Calculated properties

[DFT (PBEsol)] ZnMgSr4N4 (Cmmm, orthorhombic) (remark: doubtful: it relaxed to a cell whose proportions differ from the given one's by over 8%): calculated energy gap = 0.1 eV